indium gallium aluminum nitride InGaAlN3 (P3m1), uniaxial strain ε = +2% along [0001]
functional: HSE06 hybrid DFT
calculated minimum direct energy gap: 1.772 eV

Ag4Sn2Se3STe2 (P1)
functional: MACE-MPA-0+D3(BJ) (machine-learned potential)
remark: without LO-TO splitting
highest Γ-point phonon frequency: 313 cm⁻¹

CrMo2Ir6Zn3 intermetallic (Cmmm)
functional: vdW-DF
remark: doubtful: it includes the strain energy of another functional's geometry
ΔHf: -0.27 eV per atom

molybdenum nitride MoN (P63/mmc), -1.2% biaxial strain parallel to (11-20)
functional: HSE06 hybrid DFT
calculated bandgap energy: 0.00 eV
lab value: unstrained MoN (hexagonal, ordered, P63mc): band gap 0 eV (a metal, no gap)

La2LuAlO6 (R-3)
functional: r2SCAN meta-GGA
frequency of the highest optical mode at Γ in the computed cell: 710.2 cm⁻¹

Pt2AgAu (P2/m), +1% biaxial strain in the (001) plane
functional: EAM (force field)
average volume per atom: 15.7 Å³/atom

scandium molybdenum boride Sc2MoB6 (P6/mmm)
functional: r2SCAN meta-GGA
calculated bandgap energy: 0.00 eV

Sn6SiO8 (F-43m)
functional: DFT (PBEsol)
calculated bandgap energy: 1.31 eV

Rb3Cd2Cl7 (I4/mmm)
functional: HISS+SOC
elastic constant C33: 43.76 GPa
elastic constant C44: 7.72 GPa
Poisson's ratio from the Hill-averaged bulk and shear moduli: 0.314
polycrystalline longitudinal sound velocity: 3.445 km/s
transverse acoustic velocity vT in polycrystalline form: 1.794 km/s
Debye temperature derived from elastic moduli: 192.2 K

LaAuPdIn intermetallic (R3m)
functional: PET-OMat-S (machine-learned potential)
remark: without LO-TO splitting
highest Γ-point phonon frequency: 152 cm⁻¹

PtCl3I (C2/m)
functional: rVV10
calculated bandgap energy: 0.40 eV

LaPtGa2Al intermetallic (Imm2)
functional: r2SCAN meta-GGA
average volume per atom: 20.0 Å³/atom